Simulation summary

r2SCAN+rVV10 predicts that the reaction H(g) → H(surface) on initially bare AlN(10-10), after adsorbing 6.5 H per nm² (0.93 nm² cell) (remark: not checked against measurements) has a mean ΔE_rxn from zero up to this coverage of -3.21 eV. PBE0-D3(BJ)//ωB97X-D3(BJ) gives the gas-phase ion-pair dissociation e⁻ + ZrBr3 → ZrBr2⁺ + Br⁻ + e⁻ (remark: not checked against measurements) a thermochemical onset at 0 K of 8.40 eV. RPBE//rev-vdW-DF2 predicts that the surface reaction CH3CHCH(a) → CH3CCH(a) + H(a) on the Si termination of hexagonal MoSi2(10-11) has an activation energy (E_a) relative to the adsorbed reactant state of 0.88 eV. RPBE//r2SCAN+rVV10 predicts that the removal of one surface atom as CuO(g) on O/Cu(111) with 13.7 O atoms nm⁻² adsorbed on the originally clean surface (surface area of 0.66 nm² per cell) (remark: not checked against measurements; a rebuilt layer, which a real surface needn't reach; an upper bound; r2SCAN+rVV10's magnetism here may be an artefact) has a removal energy at the easiest site found, with any ligands taken from the surface of 3.80 eV. transition-state theory on ωB97M-V//r2SCAN+rVV10 gives the reaction O-Zr(C5H5)(NMe2)2* + H → O-Zr(C5H5)(NMe2)* + HNMe2 (ligand's removal by a hydrogen atom; following O-H* + ZrCp(NMe2)3 → O-Zr(C5H5)(NMe2)2* + HNMe2; the grafted Zr is bonded to one O of the surface) on α-cristobalite SiO2(101) with 4.9 single Si-OH groups per nm² (A = 1.63 nm² per surface cell) (remark: not checked against measurements; the surface has already gained unpaired spins) a common logarithm of the rate constant in s⁻¹ for the adsorbed reactant to cross the barrier at 100 °C of 11.2, a common logarithm of the rate constant in s⁻¹ for the adsorbed reactant to cross the barrier at 200 °C of 11.6, a common logarithm of the rate constant in s⁻¹ for the adsorbed reactant to cross the barrier at 300 °C of 11.9 and a common logarithm of the rate constant in s⁻¹ for the adsorbed reactant to cross the barrier at 400 °C of 12.1. r2SCAN+rVV10//rev-vdW-DF2 gives PF2 on Si-terminated Mo5Si3(110) (remark: the same calculation in rev-vdW-DF2 missed its lab check) a ΔE_f (vs. HF(g), PH3(g), H2(g)) of -2.67 eV. HISS + one-dimensional multiphonon theory with HSE06 coupling gives Au_Si in beta-Si3N4 (net spin moment: 1 μB for charge 0, 0 μB for charge -1) (remark: the spin is unsure; from an extrapolated curve; near or past the s-wave limit, so it only shows fast capture; depends on where the coupling is taken; such values missed their lab check badly, and real capture can be far faster) a hole capture cross section by direct multiphonon emission at 300 K for the defect in charge state -1 of 5.3e-16 cm². LAK with a full core hole on r2SCAN geometries predicts that the mean spectrum of 8 random O atoms in underdense amorphous InGaZnO4 of density 4.75 g/cm³ (quenched structure 3, no defects, broadening of 1 eV, energy axis shifted so the ZnO peak matches experiment) (remark: such values missed their lab check; a learned potential made the glass) has an E_onset (O K-edge, σ = 0.25 Mb) of 531.74 eV, a centroid energy of the O K-edge absorption spectrum between 528 and 548 eV of 538.50 eV and an energy position E_max of the only O K-edge XAS maximum of 534.6 eV. r2SCAN gives the H_i-N_O complex in monoclinic HfO2 (space group P21/c, monoclinic) (energetically preferred configuration in each charge state) (remark: not checked against measurements) a ΔV_rel (q = +2, E_F = E_V) of 2.7 Å3, a relaxation volume ΔV_rel of the +2 charge state, Fermi energy at the conduction band edge of 4.4 Å3, a rate of change of the formation energy with equibiaxial tensile strain in (001), charge +2, Fermi level at the top of the valence band of -39 meV/% and a formation energy change per unit tensile strain under [100] uniaxial stress, q = +2, E_F at the valence band maximum of 26 meV/%. rev-vdW-DF2 predicts that SiBr3Cl on the silicon-terminated (021) surface of C49-phase TiSi2 (lattice parameters a < c < b) has a change in zero-point energy upon adsorption of 0.02 eV, a net Bader charge of the adsorbate of -0.03 e, a work function change upon adsorption at one adsorbate per 1.36 nm² of -0.08 eV and an upper end of the adsorbate's harmonic vibrational spectrum of 562 cm^-1. rev-vdW-DF2 gives AlB2-type ZrB2 (space group P6/mmm, hexagonal) (remark: not checked against measurements) a formation enthalpy of -1.04 eV per atom. As measured, it has a formation enthalpy of -320.6 kJ/mol, or -1.1076 eV/atom (298 K). r2SCAN on HSE06 geometries predicts that the V_Ga-V_As complex in zinc-blende GaAs (charge +1, spin 1/2, about Cs symmetry, nucleus: As with 3 Ga at 2.41 to 2.44 Å, 3.63 Å from the atom with the most spin, mean of 2 alike) (remark: sensitive to the k-mesh; the isotropic part lacks core polarization; in a test radical the isotropic part was over 25% off the all-electron value) has an A_iso(⁷⁵As) of 130 MHz and a ⁷⁵As anisotropic hyperfine constant b (A∥ = a + 2b) of 17.7 MHz. ωB97M-V//ωB97X-D3(BJ) predicts that the gas-phase dissociative ionization e⁻ + BH3(SMe2) → BH2(SMe2) + H⁺ + 2 e⁻ (remark: not checked against measurements) has a thermochemical onset at 0 K of 17.50 eV. r2SCAN predicts that N on O's site in amorphous In-Ga oxide (In:Ga = 1:2) (at an O site originally bonded to Ga at 1.87 Å, Ga at 1.88 Å, Ga at 2.04 Å, Fermi level at the conduction band minimum, against ½N2 and ½O2) (remark: a learned potential made the glass; not checked against measurements, and a related check on crystals missed; a single hole may be bound too weakly; one site in one model) has a formation energy in charge state 0 of 4.30 eV. r2SCAN+rVV10 predicts that the reaction MoO2Cl2 → MoO2Cl2* (between the inhibitors) at a full inhibitor layer of trimethoxy(propyl)silane (bound by Si(nPr)(OMe)3 → SiC6H15O3* + ½ H2; 1.9 per nm²) on bare Ru(0001) (1.57 nm² cell) (remark: not checked against measurements; the inhibitors move aside, over an unknown barrier; the top may be a constrained point on the way into the layer) has a transition-state level, with the zero of energy at the separated reactants of -0.60 eV. PBEsol predicts that randomly placed Si vacancies in PtSi (space group Pnma) (12.0 per 100 lattice sites, or 24% of the Si sites) (remark: the perfect host distorts too; a cell changed shape, which a film might not allow) has a density of 13.0 g/cm3 and a volume change relative to the perfect crystal with the same number of lattice sites (uncertainty at least 0.5 percentage points) of -7.5 %. HSE06 ΔSCF on r2SCAN+rVV10 geometries predicts that an Al atom (in C4H10AlO; bonded to O and C, and to 2 O of the surface) of the adsorbed product of the step O-H* + AlMe2(OiPr) → O-AlMe(OiPr)* + CH4 on hydroxylated α-Al2O3(0001) slab carrying 15.3 bridging OH groups per square nanometer of surface (θ = 0.73 nm⁻²) (remark: its lab check passed, but had no case like this; the product may have lower forms) has an aluminum 2p3/2 core-electron binding energy shift (ΔCEBE) from the same level in the substrate of -0.08 eV. r2SCAN+rVV10//rev-vdW-DF2 predicts that the dissociation of adsorbed BH into adsorbed B and H on Mo(110) (remark: the same calculation in rev-vdW-DF2 missed its lab check) has an activation energy (E_a) relative to the adsorbed reactant state of 0.39 eV. DD-PBE0 gives interstitial O in amorphous In-Ga-Zn oxide (In:Ga:Zn = 10:1:1) (at a site where it rests at charge 0 as a peroxide ion, with O bonded to In at 2.12 Å, Ga at 2.15 Å, and O bonded to In at 2.17 Å, In at 2.18 Å, Fermi level at the conduction band minimum, against ½O2) (remark: a learned potential made the glass; not checked against measurements, and a related check on crystals missed; one site in one model) a formation energy in charge state 0 of 0.78 eV and a formation energy in charge state -2 of -1.09 eV. LDA gives wurtzite AlN with Mg on 8.33% of the cation sites and Hf on 8.33% of the cation sites ((0001) film at +2% biaxial strain, one quasi-random Al40Mg4Hf4N48 cell) (remark: not checked against measurements) a static dielectric constant perpendicular to c at fixed strain of 8.98 and a static k value along c at fixed strain of 12.19. ωB97M-V/SMD//B3LYP-D4 predicts that the second transition state in the aqueous cleavage of the Si-Sn bond of SiH2(OH)-SnH3 (a cluster model of SiGeSn) by HF2⁻ (3 further explicit waters, etchant at 1 mol/L, direct path with no adduct; at this point: Si-F forms and H transfer) has an IAO partial charge of the central Si of 1.42 e, a charge of the departing Sn atom in the intrinsic atomic orbital basis of -0.08 e and a forming-bond Si–F Wiberg index of 0.20. ωB97M-V//ωB97X-D3(BJ) predicts that the ionizing collision of an electron with a free BiCl molecule yielding Bi + Cl⁺ + 2e (remark: not checked against measurements) has a thermochemical onset at 0 K of 16.11 eV. r2SCAN + harmonic transition-state theory predicts that a Si dangling bond (three Si back bonds) near the interface of HfO2/SiO2/Si(001) (0.6 Å into the Si from interface 4, the lower (001) face of Si against SiO2, total charge 0, reaction: Si• + NH3 → Si-NH2 + H) (remark: one path at one site in one model; the released atom ends up bonded, not free; the bonds that change differ from those named; the products have a lower arrangement; only H's modes are counted; no tunnelling; not checked against measurements) has a factor by which the reverse reaction is faster with hydrogen than with deuterium at 125 °C of 2.0 and a factor by which the reverse reaction is faster with hydrogen than with deuterium at 400 °C of 1.7. r2SCAN predicts that interstitial O2 in amorphous Ga-Zn-O (Ga:Zn = 1:1) (void-adjacent site whose q = 0 configuration is triplet O2 bound end-on to Zn, O–Zn = 2.39 Å, distal O not metal-bound) (remark: a learned potential made the glass; not checked against measurements, and a related check on crystals missed; one site in one model) has a charge-state transition level (2-/0) under the CBM of 0.58 eV, a charge-state transition level (-/0) under the CBM of 0.91 eV and a charge-state transition level (2-/-) under the CBM of 0.25 eV. ωB97X-D3(BJ) gives gaseous As(NH2)⁺ (doublet, cation of: amidoarsenic) a Hirshfeld partial charge on arsenic of 0.73 e, a Hirshfeld partial charge on the amido ligand of 0.27 e, an As Hirshfeld spin population of 0.95 and a net spin population on the amido moiety in the Hirshfeld scheme of 0.05. ωB97M-V//r2SCAN+rVV10 predicts that the reaction Zr(NMe2)4 → Zr(NMe2)3* + NMe2* (Zr(NMe2)4 = tetrakis(dimethylamido)zirconium) at a full inhibitor layer of (dimethylamino)trimethylsilane (bound by SiMe3(NMe2) + H* → SiC3H9* + C2H7N; 3.0 per nm²), less one molecule per cell, on hydroxylated monoclinic ZrO2(-111), with 4.5 bridging OH per nm² (1.33 nm² cell) (remark: not checked against measurements; from a constrained structure, not a true saddle; other bonds change too) has a transition-state level, with the zero of energy at the separated reactants of -0.47 eV, a reaction barrier from the adsorbed state of 1.01 eV and a shift of the transition-state energy by the inhibitor, inhibited less uninhibited surface, each at its best site of 1.42 eV. PBE0-D3(BJ)/SMD//B3LYP-D4 predicts that the aqueous cleavage of the Si-O bond of Si(OH)2-O in the ring Si(OH)2O(Si(OH)2O)2 (a cluster model of strained SiO2) by H3PO4 (extra explicit waters: 3, etchant: 1 M, mechanism: associative, path: alternative to the lowest found) (remark: this method missed its lab check) has a Δ‡G at 25 °C (greatest increase from the reactants or any preceding local minimum) of 73.4 kJ mol⁻¹. HSE06 predicts that missing O atom near the interface of amorphous Al2O3 with amorphous InGa3Zn2O8 (4.9 Å deep in the a-InGa3Zn2O8 layer measured from interface 1, bonded to 1 Ga, 1 In and 1 Zn) (remark: one site in one model; this method missed its lab check) has an isotropic In-115 hyperfine coupling constant of the atom with the largest spin density, charge state +1 of 5911.9 MHz. ωB97M-V//ωB97X-D3(BJ) predicts that the gas-phase dissociation MePO3H2 → CH2P(O)(OH)2 + H (parent molecule: methylphosphonic acid) (remark: not checked against measurements) has a BDE(0 K) of 4.42 eV. optB88-vdW//rev-vdW-DF2 gives the CH3C adsorbate on a Sc/Si-terminated ScSi(010) slab (bulk axes c < a < b) (remark: the same calculation in rev-vdW-DF2 missed its lab check) a formation energy ΔE_f with respect to gaseous CH4 and H2 of 1.92 eV. CCSD(T)//ωB97X-D3(BJ) predicts that gaseous HfMe3 (name: trimethylhafnium) (remark: not checked against measurements) has a vertical ionisation energy (VIE) of 6.58 eV, an adiabatic ionisation energy of 6.27 eV, a vertical electron affinity of 0.55 eV, an electron affinity (adiabatic) of 0.68 eV and an anion vertical detachment energy of 0.67 eV. r2SCAN gives RuSi (space group Pm-3m) (in tension along [110], other stresses relaxed) (remark: past the first instability in r2SCAN) a lowest vibrational frequency of a small supercell strained 7.5% in tension (rigid translations removed, imaginary shown as negative) of -2.38 THz, a lowest vibrational frequency of a small supercell strained 12.5% in tension (rigid translations removed, imaginary shown as negative) of -5.56 THz and a lowest vibrational frequency of a small supercell strained 20% in tension (rigid translations removed, imaginary shown as negative) of -7.29 THz.